Simulation summary

single Cu adatom at an Sn-substituted close-packed step of Cu(100), with every second edge atom replaced by Sn by r²SCAN+rVV10 (remark: this method missed its lab check on barriers; the adatom is metastable, as it's lower once it enters or rearranges the surface; the added element's arrangement is assumed) => activation energy for adatom hopping on the upper terrace 0.621 eV, barrier to adatom hopping along the ascending step edge, on the lower terrace side 0.418 eV, E$_a$ for step descent by hopping (initial state at the upper step edge) 0.835 eV, Ehrlich-Schwoebel (ES) barrier, hopping mechanism, as descent saddle minus terrace saddle 0.343 eV, step-descent barrier by exchange, from the upper step edge 0.244 eV, Ehrlich–Schwoebel barrier for exchange (step-descent saddle energy minus terrace saddle energy) -0.247 eV
a single Ir adatom at an A step (with a square microfacet), with Sb in every second site of its edge, of Ir(111) by r²SCAN+rVV10 (remark: this method missed its lab check on barriers; the adatom is metastable, as it's lower once it enters or rearranges the surface; it may sink or react before it hops; the added element's arrangement is assumed) => activation energy for adatom hopping on the upper terrace 0.293 eV, barrier to adatom hopping along the ascending step edge, on the lower terrace side 0.863 eV, E$_a$ for step descent by hopping (initial state at the upper step edge) 0.911 eV, Ehrlich-Schwoebel (ES) barrier, hopping mechanism, as descent saddle minus terrace saddle 0.596 eV, step-descent barrier by exchange, from the upper step edge 0.192 eV, Ehrlich–Schwoebel barrier for exchange (step-descent saddle energy minus terrace saddle energy) -0.123 eV
isolated Rh adatom at an Ge-alloyed B-type step edge on Rh(111) (Ge in alternate edge sites) by r²SCAN+rVV10 (remark: this method missed its lab check on barriers; the adatom is metastable, as it's lower once it enters or rearranges the surface; the slab's magnetism may be an artefact; the added element's arrangement is assumed) => activation energy for adatom hopping on the upper terrace 0.192 eV, barrier to adatom hopping along the ascending step edge, on the lower terrace side 0.735 eV, E$_a$ for step descent by hopping (initial state at the upper step edge) 0.537 eV, Ehrlich-Schwoebel (ES) barrier, hopping mechanism, as descent saddle minus terrace saddle 0.246 eV, step-descent barrier by exchange, from the upper step edge 0.051 eV, Ehrlich–Schwoebel barrier for exchange (step-descent saddle energy minus terrace saddle energy) -0.240 eV
single Ir atom adsorbed at an A-type, square-microfaceted step of Ru(0001) by r²SCAN+rVV10 (remark: this method missed its lab check on barriers; the slab's magnetism may be an artefact) => activation energy for adatom hopping on the upper terrace 0.620 eV, barrier to adatom hopping along the ascending step edge, on the lower terrace side 1.242 eV, E$_a$ for step descent by hopping (initial state at the upper step edge) 0.977 eV, Ehrlich-Schwoebel (ES) barrier, hopping mechanism, as descent saddle minus terrace saddle 0.366 eV, step-descent barrier by exchange, from the upper step edge 0.492 eV, Ehrlich–Schwoebel barrier for exchange (step-descent saddle energy minus terrace saddle energy) -0.120 eV